Computed values

Compound & Symmetry & Case & Theory & Remark & Result \\
\hline
product complex of the gas-phase ligand exchange NiH(tmeda)Cl + AlH3 → NiH2(tmeda) + AlH2Cl & - & triplet; tmeda: tetramethylethylenediamine & ωB97M-V//ωB97X-D3(BJ) (ωB97X-V for some structures) & not checked against measurements; a ground state's spin is unsure & 298 K enthalpy referenced to the isolated reactants -154.5 kJ mol⁻¹ \\
SiH$_4$ adsorbed on Ni/Si-terminated NiSi(111) precovered with 1.3 iPr-amd per nm² & - & 1.54 nm² cell, iPr-amd: N,N'-diisopropylacetamidinate & optB88-vdW//rev-vdW-DF2 & the same calculation in rev-vdW-DF2 missed its lab check on clean surfaces; an adsorbed state may be short-lived; the clean surface's cell may differ in width & shift in adsorption energy vs. the clean surface (positive if weaker) -0.11 eV \\
amorphous ternary oxide containing gallium and zinc in a mole ratio of 2 to 1 & - & Ga atom (bonded to 4 O and 1 H; to 5 O without the defect; 1.76 Å from the defect) at interstitial H (charge -1; as H on metal; nearest metals Ga at 1.7 Å, Ga at 1.8 Å, Zn at 2.7 Å, Zn at 3.0 Å and Ga at 3.1 Å) & LAK on r2SCAN geometries & such values missed their lab check; a learned potential made the glass; usually not the lowest form at this charge & nuclear quadrupole coupling constant C_Q of ⁷¹Ga 6.2 MHz \\
fluorinated bixbyite Y$_2$O$_3$(111), with 9.3 F per nm² & - & etch step *YF3 + *O + HF(g) + H2O(g) → *YF3-F + *O-H + H2O(g) (HF splitting its H-F bond over YF3 and O, with H2O as the proton's relay), simulation box with 1.94 nm² in-plane area & RPBE//r2SCAN+rVV10 & not checked against measurements; a better way to the gas may need less; the surface has many forms, and lower ones may exist & max(E$_{later}$ − E$_{earlier}$) over all pairs of states on the reaction pathway, desorption included 1.26 eV \\
Al$_7$BN$_8$ & Cm & tungsten replacing boron (W$_\text{B}$), ordered alloy & HSE & spin-orbit coupling matters here, and is left out; less sure for a partly filled d or f shell; the host's gap may be too narrow & (0/-) charge transition level above the VBM 4.09 eV; (0/-) charge transition level below the CBM 0.96 eV \\
the reaction SiH3N(CH3)2* → N(CH3)2* + SiH3* on Ru/Si-terminated CsCl-type RuSi(110) precovered with 16.5 Ru per nm² & - & 0.97 nm² cell & optB88-vdW//rev-vdW-DF2 & the same calculation in rev-vdW-DF2 missed its lab check on clean surfaces' barriers; the program warned about an electronic state; the path may rise further; only an estimate, as no saddle converged; a reactant or product has no intact minimum; further bonds break past the saddle & apparent activation energy relative to the gas-phase reactant -0.72 eV \\
β-Si$_3$N$_4$(0001) slab capped with 6.0 NH$_2$/nm² and 6.0 NH/nm² & - & etch step (*N)2(*NH)Si(OH) + H2O(g) + NH3(g) → (*N)2Si(OH)2···*NH2 + NH3(g) (H2O adding across the Si-N back bond (to *NH), with NH3 as the proton's relay), simulation box with 1.50 nm² in-plane area & HSE06-D3(BJ)//r2SCAN+rVV10 & not checked against measurements & energy of co-adsorption of both molecules prior to reaction (exothermic negative) -0.93 eV; energy of the separated products relative to the separated reactants 1.27 eV; ΔE on going from isolated reactants to isolated products at the preferred site among those tested 1.08 eV; reaction energy ΔE$_r$ (free reactants to adsorbed products, desorption excluded) 0.82 eV \\
AlN & P6$_3$mc & primary Al recoil, wurtzite, coordinated by 4 N, 192-atom supercell at 0 K, recoil direction about 3° from [0001] and 3° from the direction to a bonded neighbor, impact parameter 0.1 Å with the N atom 1.9 Å ahead, single trajectory at a recoil energy of 106 eV & r2SCAN molecular dynamics & - & recoil atom displacement after 405.05 fs 3.45 Å; recoil atom displacement after 608.88 fs 2.92 Å \\
tetragonal WSi$_2$(112) slab with one atom of its terminating Si plane replaced by Sc & - & - & rev-vdW-DF2 & this method missed its lab check on pure metals & substitution energy of Sc for Si relative to bulk Sc and bulk Si -1.07 eV; E$_{seg}$ (vs. equivalent site 4.4 Å deep, negative when this site is preferred) -1.99 eV \\
baddeleyite-type HfO$_2$ & - & carbon–calcium defect pair (C$_\text{O}$–Ca$_\text{Hf}$), ground-state configuration in each charge state & DD-r2SCAN & not checked against measurements & (0/-) charge transition level above the VBM 3.94 eV; pressure coefficient of the (0/-1) charge transition level with respect to the valence band edge 3 meV/GPa; pressure coefficient of the depth of the (0/-1) charge transition level below the conduction band edge 5 meV/GPa \\
In interstitial in a-Ru$_{50}$Zr$_{50}$ & - & geometry-optimized from the largest cavities, site average & PBEsol on r2SCAN geometries & the same calculation in r2SCAN missed its lab check; a learned potential made the glass; a lower path may be missing; some hops end in hardly any well; single hops understate the barrier to diffusion & minimum single-hop barrier 1.75 eV \\
an O vacancy with added F near the interface of SiO2 on Si(001) (model 3) & - & 5.6 Å into the amorphous SiO2 from interface 1 & TASK & one site in one model; shallow levels aren't counted & stable charge q for E$_V$ ≤ E$_F$ ≤ E$_C$ of Si 1 e \\